Simulation summary

According to AM05, the (0 0 1) facet of Al2CuAg2 (Immm, #71) (slab thickness = 13.6 Å) has a computed energy gap of 0.00 eV.